First-principles data

SnS2 (P-3m1) (1T polytype, in shear on (0001) along [-1100], other stresses relaxed) was studied in r²SCAN+rVV10 (remark: the indices depend on the axes' setting, which may be turned 180° about c from the usual one; on a k-mesh that may miss the band edges), where its theoretical band gap (at 0% shear strain) equals 1.73 eV, its theoretical band gap (at 1.4% shear strain) equals 1.73 eV, its theoretical band gap (at 3.5% shear strain) equals 1.74 eV, its theoretical band gap (at 7% shear strain) equals 1.71 eV, its theoretical band gap (at 8.8% shear strain) equals 1.68 eV and its theoretical band gap (at 10.5% shear strain) equals 1.65 eV. The band of the rock of CH3 bonded to C (4 modes per cell) at the reacting site after the step ZnEt* → Zn* + Et* (earlier: ZnEt2 dissociates at its bond to Et) on clean Ru(0001) surface (simulation cell of 1.0 nm²) was studied in PBEsol (remark: not checked against measurements; the product may have lower forms), where its infrared intensity (per cell, field normal to the surface) equals 1.2 km/mol.